[r2SCAN] wolframite-type ZnWO4, substitutional nitrogen impurity at the oxygen site (3-fold site), 6.25% N: lattice constant a = 4.683 Å, lattice constant b = 5.735 Å, lattice constant c = 4.929 Å, mean distance from the doped site to its 3 nearest neighbours = 2.048 Å, change in volume per atom = 0.702 %